DFT results

a-SiO2 functionalized with OH at 4.1 groups/nm², N atom (in C2H8NSi; bonded to H, C and Si; accepting an H bond from O) of the adsorbed product of the step O-SiH2(NEt2)* → O-SiH2(NHEt)* + CH2=CH2 (earlier: SiH2(NEt2)2 binds at O-H and loses NEt2 as HNEt2), coverage 0.69 per nm² | r2SCAN on r2SCAN+rVV10 geometries (remark: one small patch, and a learned potential made the glass; the surface is metastable, as it has a lower form; the product may have lower forms) | Bader charge of N (ground state): -1.56 e | Bader charge of N (with the core hole, counting its charge): -1.37 e | adsorbate's gain of Bader electrons with the core hole (which overstates the charge transfer): 0.14
clean TiN(100) surface, surface N atom (bonded to 5 Ti, and to Si of the adsorbate; 0.2 Å above the adsorbate-free surface's top heavy atom) beside reacted SiH3Cl (split into SiH3 (on N and Ti) and Cl (on Ti)), coverage 0.86 per nm² | r2SCAN on r2SCAN+rVV10 geometries (remark: other products may be lower) | Bader charge of N (ground state): -2.07 e | Bader charge of N (with the core hole, counting its charge): -1.66 e
clean GaAs(110) surface, N atom (bonded to 2 H and N, and to Ga of the surface) of intact adsorbed N2H4, coverage 0.74 per nm² | r2SCAN on r2SCAN+rVV10 geometries | Bader charge of N (ground state): -0.89 e | Bader charge of N (with the core hole, counting its charge): -0.99 e | adsorbate's gain of Bader electrons with the core hole (which overstates the charge transfer): 0.32
wurtzite GaN in P63mc, F on N's site next to S on N's site, charge +1 | DFT (r2SCAN) | Bader charge of N (one atom 3.2 Å from the defect's centre): -1.60 e | Bader charge of N (one atom 3.4 Å from the defect's centre): -1.60 e | Bader charge of Ga (one atom 3.5 Å from the defect's centre): 1.21 e | Bader charge of N (one atom 3.6 Å from the defect's centre): -1.60 e | Bader charge of Ga (one atom 3.7 Å from the defect's centre): 1.55 e | Bader charge of N (one atom 4.1 Å from the defect's centre): -1.61 e
uncovered (111) face of copper, N atom (bonded to 2 C and Sn, and to Cu of the surface; one of 2 alike) of intact adsorbed Sn(NMe2)4, coverage 0.67 per nm² | r2SCAN on r2SCAN+rVV10 geometries (remark: partly dissociated, with a bond stretched by over 18%; at best metastable, as a reacted form is lower) | Bader charge of N (ground state): -1.17 e | Bader charge of N (with the core hole, counting its charge): -1.18 e | adsorbate's gain of Bader electrons with the core hole (which overstates the charge transfer): 0.69
hexagonal boron nitride, silicon-vacancy pair (Si(B)–V(B)), at the measured lattice, charge 0 | DFT (r2SCAN) | Bader charge of N (one atom 0.9 Å from the defect's centre): -0.62 e | Bader charge of N (one atom 1.9 Å from the defect's centre): -1.45 e | Bader charge of N (one atom 2.0 Å from the defect's centre): -2.20 e | Bader charge of B (one atom 2.2 Å from the defect's centre): 1.00 e | Bader charge of N (one atom 2.2 Å from the defect's centre): -1.43 e | Bader charge of B (one atom 2.3 Å from the defect's centre): 2.20 e
hydroxylated anatase TiO2 (001) facet with 4.7 singly coordinated OH groups per nm², N atom (bonded to 3 C, and to Ti of the surface) of intact adsorbed NEt3, coverage 0.78 per nm² | r2SCAN on r2SCAN+rVV10 geometries (remark: the real surface's full reconstruction is left out; at best metastable, as a reacted form is lower) | Bader charge of N (ground state): -1.11 e | Bader charge of N (with the core hole, counting its charge): -1.13 e | adsorbate's gain of Bader electrons with the core hole (which overstates the charge transfer): 0.18
fluorinated monoclinic HfO2(-111), with 18.3 F per nm², N atom (bonded to 2 C and Ta; N-C 1.45 Å, N-Ta 2.04 Å) of intact adsorbed Ta(NMe2)5, coverage 0.76 per nm² | r2SCAN on r2SCAN+rVV10 geometries (remark: the surface is metastable, as it has a lower form; a bond of the surface opens) | Bader charge of N (ground state): -1.24 e | Bader charge of N (with the core hole, counting its charge): -1.19 e | adsorbate's gain of Bader electrons with the core hole (which overstates the charge transfer): 0.10